DFT results

Q: What does optB88-vdW on rev-vdW-DF2 geometries give for an ordered monolayer of the carboxylic acid C7H6O2 (R-COOH → RCOO* + ½ H2, R = phenyl) on adsorbate-free Cu(111) surface (4.55 molecules per nm², 2 per cell) (remark: not checked against measurements)?
A: The reaction energy per molecule (from the uncoated surface and the gas, negative if favourable) is -1.24 eV.